Calculations on trivalent Si center back-bonded to two Si atoms and one O atom near the Si(001)/HfO2 interface (0.4 Å into the Si from interface 1, the upper (001) face of Si against HfO2, total charge 0, reaction: Si-H + H2O → Si-OH + H2) with HSE06 + transition-state theory with a kT/h prefactor (remark: one path at one site in one model; not checked against measurements) yield a base-10 logarithm of the reverse rate constant (s⁻¹) including zero-point energy at 125 °C of -13.4 and a base-10 logarithm of the reverse rate constant (s⁻¹) including zero-point energy at 400 °C of -2.4.
Calculations on a Si dangling bond (backed by two C and one O) near the interface of SiO2 on 3C-SiC(001) (0.8 Å into the 3C-SiC from interface 1, total charge 0, reaction: Si• + H2O → Si-OH + H) with HSE06 + transition-state theory with a kT/h prefactor (remark: one path at one site in one model; the bonds that change differ from those named; a higher saddle may be missing; the products have a lower arrangement; not checked against measurements) yield a base-10 logarithm of the reverse rate constant (s⁻¹) including zero-point energy at 125 °C of 4.2 and a base-10 logarithm of the reverse rate constant (s⁻¹) including zero-point energy at 400 °C of 8.0.
Calculations on trivalent Ge center back-bonded to two Ge atoms and one O atom near the Ge(001)/GeO2 interface (0.9 Å into the Ge from interface 1, total charge 0, reaction: among the atoms of Ge-H + HCl, a step that breaks Ge-H and O-H and forms Ge-Cl and H-H) with RPBE + transition-state theory with a kT/h prefactor (remark: one path at one site in one model; a more direct path may be much lower; the products have a lower arrangement; not checked against measurements) yield a base-10 logarithm of the reverse rate constant (s⁻¹) including zero-point energy at 125 °C of 10.4 and a base-10 logarithm of the reverse rate constant (s⁻¹) including zero-point energy at 400 °C of 11.6.